First-principles data

At the DFT-r2SCAN level, Ir3Ni7 (#12) shows an atomic volume of 11.8 Å^3/atom.
According to DFT-r2SCAN, distrontium rhodate (Sr2RhO4) (#142) has a shear modulus μ of 59 GPa and a Young modulus of 153 GPa.
At the G0W0 with spin-orbit coupling level, MgZn2S3 (Cmc21) shows a calculated band gap of 4.37 eV.
At the DFT-r2SCAN level, C4WZr3 (#221) shows a total magnetic moment per atom of 0.00 Bohr magnetons per atom.
According to BEEF-vdW, on RPBE's structures, the (101) surface plane of copper germanium telluride (Cu2GeTe3) (#44) (remark: relaxed again to a volume 9% larger than its try's) has an E_ads(H) from BEEF-vdW of 0.17 eV.
At the DFT-r2SCAN level, PtScY2 (#62) shows a shear modulus μ of 22 GPa and a Young modulus of 59 GPa.
At the DFT-r2SCAN level, Ge2Ni3Sr (#194) shows a ΔE_f of -0.46 eV atom⁻¹.
At the r2SCAN+U level, NiO6Sr2Te (#14) shows a density of 6.11 g/cm³ and an energy relative to competing phases of -29 meV/atom. Experiment gives NiO6Sr2Te (monoclinic distorted perovskite, C2/m) a density of 6.15 g/cm³ (X-ray density, X-ray diffraction).
According to G0W0@r2SCAN, with the vacuum from r2SCAN, the (010) orthorhombic magnesium germanium nitride surface has a depth of the G0W0 quasiparticle conduction band edge below the vacuum level of 2.42 eV.
According to DFT-HSE06, Er2GeO5 (#15) has a ΔE_f of -3.08 eV atom⁻¹.
At the DFT-r2SCAN level, Pd2SbSc (#225) shows an atomic volume of 17.7 Å^3/atom.
At the r2SCAN+rVV10 level, SnIr2O6 (P-31m) (remark: the magnetic order is undecided) shows a largest atomic magnetic moment of 0.49 μ_B, a saturation magnetization of 0.23 T and a min(E_non-FM) − E_FM of 2 meV per magnetic atom.
At the DFT-HSE06 level, BNaO4Zn2 (#14) shows a calculated band gap of 4.11 eV.
According to DFT-r2SCAN, the (221) Heusler GeLiPd2 surface (#225) has a surface energy σ of 0.99 J/m².
At the DFT-r2SCAN level, B16CuP16Si31 (#5) (remark: the magnetic order is undecided) shows a total magnetic moment per atom of 0.01 Bohr magnetons per atom.
According to r2SCAN+rVV10, the (0001) AlO3Sb surface (#148) has a surface energy σ of 0.13 J/m².